{"compound": "ordered Mg0.25Cd0.75Se", "space_group": "I-42m, tetragonal", "system": "carriers: holes", "method": "a thermal average over PBEsol's bands (fitted to HSE06's, with spin-orbit coupling)", "m*h,cond (HSE06 bands) [m_0]": 0.898}
{"compound": "Y3Te2Se2", "space_group": "C2/m", "method": "r2SCAN+rVV10", "volumetric mass density [g/cm³]": 5.51, "formation energy ΔEcp relative to the most competing phases [meV per atom]": 6, "E_coh [eV per atom]": 5.28, "total DOS at the Fermi energy [per eV per atom]": 0.28}
{"compound": "Cd2ZnS3", "space_group": "Imm2, orthorhombic", "method": "r2SCAN+rVV10", "B0 [GPa]": 68}
{"compound": "BaSiO3", "space_group": "P-1, triclinic", "method": "HSE06", "computed minimum direct band gap [eV]": 5.94}